PBE predicts that Mg6Zn3CdO10 in Pm has an enthalpy of formation of -2.1 eV/atom.
r2SCAN+D3(BJ) predicts that a sheet of AlCl3 (aluminum chloride) in C2/m (3 layers) has a computed Eg^dir of 6.045 eV.
SevenNet-0 (machine-learned potential) gives Cd6ZnHg3Se2Te8 in C2 a cell volume per atom of 34 A^3/atom.
PBE gives a neutral aluminum vacancy (6-fold site) in silver aluminum sulfide AgAl5S8 in F-43m (28-atom cell) a computed largest gap near EF of 1.400 eV and a computed HOMO-LUMO gap of 0.000 eV.
PBEsol predicts that a (1 0 0) slab of niobium iridium silicide NbIrSi in Pnma (9.6 Å film) has an average nearest-neighbour interatomic distance of 2.469 Å, a slab thickness between the outermost nuclei of 9.267 Å and a shortest interatomic distance of 2.359 Å.
PBEsol gives a (1 0 0) slab of cobalt indium antimonide Co2InSb in C2/m (18.1 Å film) an electron work function of 4.4 eV.
LDA predicts that a (0 1 0) slab of indium gallium aluminum arsenide In2GaAl2As5 in Cm (8.3 Å film) has an ionization potential of 5.3 eV.
PBE gives a neutral aluminum-on-niobium antisite in aluminum tantalum niobium oxide Al2TaNbO8 in Pnc2 (48-atom cell, from the pure elements) an E_form of 4.4 eV.
PBE gives a (1 0 0) slab of gallium aluminum arsenide GaAl2As3 in I-4m2 (8.0 Å film) a CBM depth below vacuum of 4.2 eV.
r²SCAN predicts that As substituting for P in BaMn2P2 in I4/mmm (1 in 10) (remark: doubtful: it includes the strain energy of another functional's geometry) has a substitution energy of 0.5 eV.
PET-OMat-S (machine-learned potential) gives Re2SiGe in P21 an enthalpy of formation of -0.1 eV/atom.
PBEsol gives a (10-10) slab of ZrN (zirconium nitride) in P63/mmc (8.2 Å film) a density of states N(E) averaged over approximately EF ± 0.2 eV of 0.394 states/eV per atom.